Simulation summary

| crystal | system | functional | remark | energy of mixing from HfSeTe and HfSTe as such sheets [meV/atom] |
|---|---|---|---|---|
| ordered HfSe0.25S0.75Te | 2D sheet | rSCAN | doubtful: it includes the strain energy of another functional's geometry | -1.264 |